DFT results

crystal, theory, remark, result
gas-phase reaction SiH3(NsBu2) + NH3 → SiH3(NH2) + HNsBu2, ωB97M-V//PBE0-D3(BJ), not checked against measurements, "heat of reaction at 298 K (ΔH, negative if exothermic) -4.1 kJ/mol; reaction Gibbs free energy at 298 K and 1 bar -13 kJ/mol; reaction Gibbs free energy at 500 K and 1 bar -20 kJ/mol; reaction Gibbs free energy at 700 K and 1 bar -27 kJ/mol"
Hf(HI)N on Hf/N-terminated HfN(100), r2SCAN+rVV10//rev-vdW-DF2, "the same calculation in rev-vdW-DF2 missed its lab check; the program warned about an electronic state; some starts fell apart, so it may be short-lived", "E_f (vs. Hf(s), HI(g), NH3(g), H2(g)) -0.46 eV"